Calculated properties

Compound	Symmetry	Functional	net magnetic moment μ [μ_B/atom]
WTe3O12	P-1, no. 2	r2SCAN+rVV10	0.00
HfB (hafnium monoboride)	Cmcm, no. 63	r²SCAN	0.00
Ta3AlC2 MAX phase	-	r²SCAN	0.00
YHf2Zr6Al3	P4mm, no. 99	r²SCAN	0.00